First-principles data

At the r²SCAN level, ordered TiPt₃Si₃.₅Ge₀.₅ (P1) (far pair) shows a shortest distance between the two Ge atoms of 4.150 Å.